When Ga substituting for Ge (site 3 of 3) in La2Pt3AgGe4 [C222] (1 in 12) is calculated with HSE06, the substitution energy is 0.1 eV.

When antimony on the germanium site (site 2 of 3) in Ca2Pt3PdGe4 [C222, no. 21] (1 in 12) is calculated with PBEsol, the substitution energy is 0.5 eV.

When lead on the indium site (site 2 of 2) in In4GaAlN6 [R3, no. 146] (1 in 8) is calculated with MS-B86bl (remark: doubtful: it includes the strain energy of another functional's geometry), the substitution energy is 1.8 eV.

We ran MACE-MPA-0 (machine-learned potential) on zirconium on the indium site (site 2 of 6) in In2NP [P3m1, no. 156] (1 in 18) and found that its substitution energy is -1.3 eV.

We ran PET-OMat-S (machine-learned potential) on gold on the hafnium site in tetragonal SrHfO3 (1 in 8) and found that its substitution energy is 11.8 eV.

We ran SevenNet-0 (machine-learned potential) on Ni substituting for Sn in A15 Nb3Sn [Pm-3n] (1 in 8) and found that its substitution energy is 1.1 eV.

When bismuth on the selenium site (site 5 of 5) in TiPt3S3Se5 [Cm, no. 8] (1 in 10) is calculated with r2SCAN+D3(BJ)-ATM, the substitution energy is 0.9 eV.

When phosphorus on the selenium site (3-fold site) in In3Se4 [R-3m, no. 166] (1 in 16) is calculated with SG4 (remark: doubtful: it includes the strain energy of another functional's geometry), the substitution energy is 1.4 eV.